Co(0001)-supported Pt2 cluster, lowest flat-lying form by RPBE → shortest intracluster Pt–Pt distance 2.70 Å, closest contact with a surface Co atom 2.43 Å, Σq_Bader over the cluster atoms -0.84 e, sum of the Hirshfeld spin moments of the cluster atoms 1.2 μB, E_adh (vs. isolated cluster at its as-adsorbed geometry, positive if bound) 6.31 eV
cluster of 2 platinum atoms on a bare (10-10)-oriented wurtzite ZnO substrate, lowest heaped or upright form by r²SCAN+rVV10 → shortest intracluster Pt–Pt distance 2.31 Å, closest contact with a surface O atom 2.01 Å, Σq_Bader over the cluster atoms -0.07 e, sum of the Hirshfeld spin moments of the cluster atoms 1.9 μB, E_adh (vs. isolated cluster at its as-adsorbed geometry, positive if bound) 2.66 eV
5-atom platinum cluster supported on bare β-Mo2N(001), lowest heaped or upright form by DFT-PBEsol → shortest intracluster Pt–Pt distance 2.54 Å, closest contact with a surface N atom 1.98 Å, Σq_Bader over the cluster atoms -2.31 e, sum of the Hirshfeld spin moments of the cluster atoms 0.0 μB, E_adh (vs. isolated cluster at its as-adsorbed geometry, positive if bound) 17.10 eV
a 5-atom Pt cluster on Al(111), lowest flat-lying form by r²SCAN+rVV10 → shortest intracluster Pt–Pt distance 2.71 Å, closest contact with a surface Al atom 2.34 Å, sum of the Hirshfeld spin moments of the cluster atoms 0.0 μB, E_adh (vs. isolated cluster at its as-adsorbed geometry, positive if bound) 21.69 eV